Q: What does TASK give for an O vacancy with added H near the Al₂O₃/In-terminated InAs(001) interface (0.4 Å into the amorphous Al2O3 from interface 1, the upper cation-terminated (001) face of InAs against Al2O3) (remark: one site in one model; one charge is only metastable; the passivant doesn't stay bonded at the defect; includes a wider rearrangement of the stack; its depth differs with its charge; the same calculation in HSE06 missed its lab check)?
A: The Fermi level position above the InAs VBM where the stable charge state changes between +3 and +1 is -0.47 eV.